DFT results

We ran r2SCAN+D4 on neutral antisite Si on the Li sublattice (Si_Li) in Li₂BaSiTe₄ (I4̄2m) (32-atom supercell, referenced to the pure elements) and found that its formation energy is 4.1 eV.

When a neutral N interstitial defect (Nᵢ) in Ag₄BiSb (F4̄3m) (24-atom supercell, referenced to the pure elements) is calculated with r2SCAN+SOC, the formation energy is 2.1 eV.